Calculated properties

Compound, Case, Theory, Remark, Result
the gas-phase reaction Ti(CH2tBu)Cl3 → TiCl3 + CH2tBu, -, a collision-limit estimate on CCSD(T)//PBE0-D3(BJ), not checked against measurements, log10 of an upper bound on the high-pressure rate constant in s⁻¹ (200 °C) -4.9; log10 of an upper bound on the high-pressure rate constant in s⁻¹ (300 °C) -0.6; log10 of an upper bound on the high-pressure rate constant in s⁻¹ (400 °C) 2.4
gas-phase reaction ZrCl2(NH2)2 → ZrCl2(NH2) + NH2, -, a collision-limit estimate on ωB97M-V//PBE0-D3(BJ), not checked against measurements, log10 of an upper bound on the high-pressure rate constant in s⁻¹ (200 °C) -27.7; log10 of an upper bound on the high-pressure rate constant in s⁻¹ (300 °C) -19.8; log10 of an upper bound on the high-pressure rate constant in s⁻¹ (400 °C) -14.3
gas-phase reaction [Ti(SH)4]2 → 2 Ti(SH)4, -, a collision-limit estimate on ωB97M-V//PBE0-D3(BJ), not checked against measurements; at the collision or kT/h limit, log10 of an upper bound on the high-pressure rate constant in s⁻¹ (300 °C) 13.1
gas-phase reaction ZnH(NiPr2) → ZnH + NiPr2, -, a collision-limit estimate on r²SCAN-D4//PBE0-D3(BJ), not checked against measurements, log10 of an upper bound on the high-pressure rate constant in s⁻¹ (200 °C) -13.0; log10 of an upper bound on the high-pressure rate constant in s⁻¹ (300 °C) -7.6; log10 of an upper bound on the high-pressure rate constant in s⁻¹ (400 °C) -3.8
gas-phase reaction CH2Br2 → CH2Br + Br, -, a collision-limit estimate on PBE0-D3(BJ), not checked against measurements, log10 of an upper bound on the high-pressure rate constant in s⁻¹ (200 °C) -12.2; log10 of an upper bound on the high-pressure rate constant in s⁻¹ (300 °C) -7.0; log10 of an upper bound on the high-pressure rate constant in s⁻¹ (400 °C) -3.4
gas-phase reaction AlMe2(SiH3) → AlMe2 + SiH3, -, a collision-limit estimate on ωB97M-V//PBE0-D3(BJ), not checked against measurements, log10 of an upper bound on the high-pressure rate constant in s⁻¹ (200 °C) -16.3; log10 of an upper bound on the high-pressure rate constant in s⁻¹ (300 °C) -10.5; log10 of an upper bound on the high-pressure rate constant in s⁻¹ (400 °C) -6.5
gas-phase reaction SbCl2(SMe) → SbCl2 + SMe, -, a collision-limit estimate on CCSD(T)//PBE0-D3(BJ), not checked against measurements, log10 of an upper bound on the high-pressure rate constant in s⁻¹ (200 °C) -8.3; log10 of an upper bound on the high-pressure rate constant in s⁻¹ (300 °C) -3.7; log10 of an upper bound on the high-pressure rate constant in s⁻¹ (400 °C) -0.4
gas-phase reaction Ru(CO)4(NCMe) → Ru(CO)4 + MeCN, NCMe: acetonitrile, a collision-limit estimate on ωB97M-V//PBE0-D3(BJ), not checked against measurements, log10 of an upper bound on the high-pressure rate constant in s⁻¹ (200 °C) 9.2; log10 of an upper bound on the high-pressure rate constant in s⁻¹ (300 °C) 10.7; log10 of an upper bound on the high-pressure rate constant in s⁻¹ (400 °C) 11.8
gas-phase reaction Te(hmds)2 → Te(hmds) + hmds, hmds: bis(trimethylsilyl)amido, a collision-limit estimate on r²SCAN-D4//PBE0-D3(BJ), not checked against measurements, log10 of an upper bound on the high-pressure rate constant in s⁻¹ (200 °C) -0.7; log10 of an upper bound on the high-pressure rate constant in s⁻¹ (300 °C) 3.4; log10 of an upper bound on the high-pressure rate constant in s⁻¹ (400 °C) 6.2
the gas-phase reaction WCl(OiPr)5 → W(OiPr)5 + Cl, -, a collision-limit estimate on r²SCAN-D4//PBE0-D3(BJ), not checked against measurements, log10 of an upper bound on the high-pressure rate constant in s⁻¹ (200 °C) -23.3; log10 of an upper bound on the high-pressure rate constant in s⁻¹ (300 °C) -16.1; log10 of an upper bound on the high-pressure rate constant in s⁻¹ (400 °C) -11.1
the gas-phase reaction [AlHMe2]2 → 2 AlHMe2, -, a collision-limit estimate on ωB97M-V//PBE0-D3(BJ), not checked against measurements, log10 of an upper bound on the high-pressure rate constant in s⁻¹ (200 °C) 4.0; log10 of an upper bound on the high-pressure rate constant in s⁻¹ (300 °C) 6.7; log10 of an upper bound on the high-pressure rate constant in s⁻¹ (400 °C) 8.5
gas-phase reaction TiCp2Br2 → TiCp2Br + Br, -, a collision-limit estimate on r²SCAN-D4//PBE0-D3(BJ), not checked against measurements, log10 of an upper bound on the high-pressure rate constant in s⁻¹ (200 °C) -11.2; log10 of an upper bound on the high-pressure rate constant in s⁻¹ (300 °C) -6.2; log10 of an upper bound on the high-pressure rate constant in s⁻¹ (400 °C) -2.7
gas-phase reaction S(NH2)2 → S(NH2) + NH2, -, a collision-limit estimate on ωB97M(2)//PBE0-D3(BJ), not checked against measurements, log10 of an upper bound on the high-pressure rate constant in s⁻¹ (200 °C) -9.5; log10 of an upper bound on the high-pressure rate constant in s⁻¹ (300 °C) -4.6; log10 of an upper bound on the high-pressure rate constant in s⁻¹ (400 °C) -1.1
gas-phase reaction GeCl4(PMe3) → GeCl4 + PMe3, -, a collision-limit estimate on ωB97M-V//PBE0-D3(BJ), not checked against measurements; at the collision or kT/h limit, log10 of an upper bound on the high-pressure rate constant in s⁻¹ (200 °C) 13.0
gas-phase reaction YF → Y + F, -, a collision-limit estimate on PBE0-D3(BJ), not checked against measurements, log10 of an upper bound on the high-pressure rate constant in s⁻¹ (200 °C) -56.5; log10 of an upper bound on the high-pressure rate constant in s⁻¹ (300 °C) -43.9; log10 of an upper bound on the high-pressure rate constant in s⁻¹ (400 °C) -35.0
gas-phase reaction CI3 → CI2 + I, -, a collision-limit estimate on ωB97M(2)//PBE0-D3(BJ), not checked against measurements, log10 of an upper bound on the high-pressure rate constant in s⁻¹ (200 °C) -4.9; log10 of an upper bound on the high-pressure rate constant in s⁻¹ (300 °C) -1.2; log10 of an upper bound on the high-pressure rate constant in s⁻¹ (400 °C) 1.4